Within HSE, orthorhombic AlGeHf₂Si (Imm2, orthorhombic) is found to have an electronic density of states near the Fermi level (within about 0.2 eV) of 0.324 states/eV per atom, a Voigt–Reuss–Hill shear modulus of 76.78 GPa, a Hill Young's modulus E_H of 194.0 GPa, a VRH Poisson's ratio of 0.263, a polycrystalline longitudinal sound velocity of 5.055 km s⁻¹ and a polycrystalline shear wave velocity of 2.865 km s⁻¹.